DFT-r2SCAN run on antiperovskite La3InO (space group Pm-3m, cubic) finished: shear modulus μ = 40 GPa, E-modulus = 100 GPa
r2SCAN+rVV10 run on K2PdBi2 (space group Cmcm) finished: V/N = 33.3 Å^3/atom